compound & symmetry & system & theory & calculated electronic band gap [eV] \\
\hline
Li2SiF6 & Fm-3m & - & PBE0 & 10.14 \\
Cu6GaO8 & Fm-3m & - & r2SCANh & 0.00 \\
Ag2InBSe4 & I-4 & - & HSE & 1.52 \\
AuAl31O48 & R3 & - & PBE0 & 3.36 \\
YMoO3 & Pnma & - & HSE & 2.62 \\
YAlSe3 & Cmc21 & - & G0W0 with spin-orbit coupling & 3.25 \\
TlCuPS3 & P21/c & - & HSE & 2.98 \\
TiSi2O6 & C2/c & - & HSEsol & 5.35 \\
Ca2PI & R-3m & - & HSE & 2.35 \\
lithium niobate-type ZnGeO3 & - & - & HSE & 3.68 \\
TlPSe2S & Immm & - & HSE & 2.15 \\
BeCdGe2As4 & I-4 & start: r²SCAN & GW (G0W0@r2SCAN) & 1.15 \\
Sc2TiO5 & Cmc21 & - & an optimally tuned hybrid & 5.64 \\
Yb3Ga5O12 garnet & - & - & HSE06+D3 & 4.95 \\
SrAg8Cd15Al8S32 & I-4 & - & r2SCANh & 2.46 \\
Cs3Bi7Se12 & Cm & - & HSE & 1.14 \\